interstitial H atom near the interface of Al2O3 with Al0.25Ga0.75N(0001), 4.6 Å into the Al0.25Ga0.75N from interface 1, the Ga face, (0001), of Al0.25Ga0.75N against Al2O3, bonded to 1 N at charge +1, bonded to 1 Al + 2 Ga at charge -1 by r²SCAN (remark: one site in one model; a metastable level in HSE06; the H stays a proton, with its electrons on the stack's own atoms; its depth differs with its charge; the same calculation in HSE06 missed its lab check) → Et − Ev (0/-1), Al0.25Ga0.75N 1.55 eV